Computed values

formula  symmetry  case  lab value  functional  remark  result
cubic spinel ZnIn<sub>2</sub>O<sub>4</sub>  -  -  -  GGA-PBE  -  V/N 13.3 A^3/atom
TiSnS2Se2  -  sheet  -  HSE03  -  calculated VBM–CBM gap 0.00 eV
InGa<sub>3</sub>As<sub>3</sub>Sb  Cm  +3% uniaxial strain along [001]  -  GGA-PBEsol  -  V/N 26.0 A^3/atom
KLiMoO4  Cm  -  -  r2SCAN meta-GGA  doubtful: it includes the strain energy of another functional's geometry  E<sub>form</sub> -2.23 eV/atom
CrFe<sub>3</sub>Ge<sub>8</sub>  C222  -  -  optB88-vdW  -  net spin moment 0.35 μB per atom
Au  Fm-3m  -  bulk modulus = 173.2 GPa (fcc, 293 K)  GGA-PBEsol  -  bulk modulus K 174 GPa
CaGeSn2O6  P4/mmm  -  -  r2SCAN meta-GGA  -  V/N 13.0 A^3/atom
ThAu2Al2  P4/nmm  -0.75% biaxial strain in the (110) plane  -  GGA-PBEsol  -  N(E) within ~0.2 eV of E<sub>F</sub> 0.406 states/eV per atom; strain energy 1.410 meV per atom; ⟨σ<sub>∥</sub>⟩ (tension positive) -1.472 GPa